* VPt2Se6 (space group P-3m1): rev-vdW-DF2 formation energy -0.45 eV/atom
* Ga2AlB2As5 (space group R3m), R3m order with 10% unlike pairs: DFT-PBEsol formation energy -0.02 eV/atom
* Ti5Ge (space group P-62m): r²SCAN+rVV10 formation energy -0.25 eV/atom
* Na2Al2SeS3 (space group C2): DFT-PBEsol formation energy -1.16 eV/atom
* tetragonal WRu2Ga (space group P4/mmm): DFT-r2SCAN formation energy -0.21 eV/atom
* CaAuBi (space group P63/mmc): r²SCAN+SOC formation energy -0.70 eV/atom
* CeMnFeGe2 (space group I-4m2): DFT (LDA) (remark: doubtful: it includes the strain energy of another functional's geometry) formation energy -0.44 eV/atom
* C6HCl2N3O6 (space group C2): r²SCAN+rVV10 formation energy -0.11 eV/atom
* orthorhombic Fe7Co (space group Pmmm): MACE-MPA-0 (machine-learned potential) formation energy -0.02 eV/atom
* trigonal SnPtS3Te (space group P3m1): RPA@r²SCAN formation energy -0.32 eV/atom
* orthorhombic Ta5Os (space group Cmmm): RPA@r²SCAN formation energy -0.19 eV/atom
* rhombohedral W6Ru7 (space group R-3m): DFT-PBEsol formation energy 0.17 eV/atom
* tetragonal SrMg2Ir4Si4 (space group I-42m): DFT (LDA) (remark: doubtful: it includes the strain energy of another functional's geometry) formation energy -0.71 eV/atom
* rhombohedral AlB4P5 (space group R3m): DFT-PBEsol formation energy -0.29 eV/atom
* Ta2Pt2AlIn (space group P-4m2): DFT (LDA) formation energy -0.54 eV/atom
* cubic Ca2ScNbO6 (space group Fm-3m): DFT-PBEsol formation energy -3.09 eV/atom
* trigonal PtAgCuAl5 (space group P3m1): DFT-r2SCAN formation energy -0.34 eV/atom
* monoclinic TiWIrCu (space group Pm): DFT-r2SCAN formation energy -0.18 eV/atom
* monoclinic Ni7Sn3 (space group C2/m): MACE-MPA-0 (machine-learned potential) formation energy -0.15 eV/atom
* monoclinic SnHg5S3TeSe2 (space group Cm): PET-OMat-S (machine-learned potential) formation energy -0.12 eV/atom
* orthorhombic La6SnPb2 (space group Amm2): SevenNet-l3i5 (machine-learned potential) (remark: doubtful) formation energy -0.57 eV/atom
* tetragonal AuCd2GaS4 (space group I-42m): DFT-HSE06 formation energy -0.59 eV/atom
* monoclinic K3GaH2F4 (space group C2/m): TM (remark: doubtful: it includes the strain energy of another functional's geometry) formation energy -2.02 eV/atom
* orthorhombic ordered Ta0.5Nb0.5W3 (space group Amm2): BEEF-vdW (remark: doubtful: it includes the strain energy of another functional's geometry) formation energy -0.07 eV/atom